Calculated properties

compound	symmetry	system	functional	remark	result
sodalite-type Cd4Al6O12Te	-	substitutional Hg on the Al site (Hg_Al), 1 in 12	N12-SX	-	theoretical largest energy gap near the Fermi level 2.017 eV; theoretical gap between the highest occupied and lowest unoccupied levels 1.479 eV; total spin magnetic moment of the cell 1 μ_B; max. atomic spin moment ms 0.237 μ_B
monoclinic ordered CdS0.4Se0.2Te0.4	Cm	(010) surface plane, 8.7 Å film	r2SCAN meta-GGA	-	electron affinity (EA) 4.0 eV
trigonal Mg2SeCl2	P-3m1	-	r2SCAN+D3(BJ)	-	average volume per atom 21 Å3/atom
γ′-TaCo3	-	substitutional W on the Ta site (W_Ta), 25% W	r2SCAN+SOC	-	density of states within about 0.4 eV of the Fermi energy 0.778 states/eV per atom
monoclinic InMoO4F	C2/m	-	r2SCAN meta-GGA	-	theoretical largest energy gap near the Fermi level 4.394 eV; theoretical gap between the highest occupied and lowest unoccupied levels 4.394 eV
orthorhombic Ba2Mg5Ag5	Pmmm	-	DFT (PBEsol)	-	density of states within about 0.4 eV of the Fermi energy 0.531 states/eV per atom
monoclinic B4PAs2Sb	Cm	-	HSE06 hybrid DFT	-	theoretical largest energy gap near the Fermi level 1.395 eV; theoretical gap between the highest occupied and lowest unoccupied levels 1.395 eV
monoclinic CsAgTeS3	P21/c	substitutional Mg on the Ag site (Mg_Ag), 1 in 4	DFT (PBEsol)	doubtful	total spin magnetic moment of the cell 1 μ_B
monoclinic BiTe2	C2/m	2D sheet, 3 layers	HISS	-	E_vac − E_VBM 4.9 eV
ScPd4Au3	I4/mmm	(100) surface, 10.2 Å film	HISS	-	theoretical energy gap 0.0 eV
monoclinic InGaAlP3	Cc	-	r2SCAN meta-GGA	doubtful	electron band mass 0.37 m_e
orthorhombic BaY3Ru	Pmma	(001) surface plane, 13.3 Å film	BLYP	-	density of states within about 0.2 eV of the Fermi energy 1.147 states/eV per atom